Calculated properties

Ga12In11Ge2P23 (Pm)
functional: r2SCANh
formation enthalpy: -0.40 eV per atom

PtRu3 (R-3m)
functional: r2SCAN
formation enthalpy: 0.01 eV per atom

ZnInPO8S (I-4m2)
functional: r2SCAN
formation enthalpy: -1.82 eV per atom

Hf5Sb3 (I4/mcm)
functional: r2SCAN
formation enthalpy: -0.56 eV per atom

In2O (P63mc), no spin
functional: r2SCAN+rVV10
formation enthalpy: -0.77 eV per atom

PrAg16Ga8Al7Se32 (P-4)
functional: HSEsol
formation enthalpy: -0.68 eV per atom

Au6HfY (P2_1/m)
functional: r2SCAN
formation enthalpy: -0.62 eV per atom

Sn2Mn6B (Fm-3m)
functional: r2SCAN
formation enthalpy: -0.08 eV per atom